Calculated properties

Compound & System & Method & Remark & Maximum Gibbs energy rise from the reactants or any minimum to a later transition state at 25 °C [kJ/mol] \\
\hline
Ge–H bond oxidation in Ge(OH)3-H by aqueous peracetic acid (PAA) & 3 further explicit waters, etchant at 1 mol/L, an alternative to the lowest path found, one-step oxidation & r2SCAN-D4/SMD//B3LYP-D4 & this method missed its lab check; ωB97M-V's barriers for Ge and SiGe are far above those from measured etch rates & 66.1 \\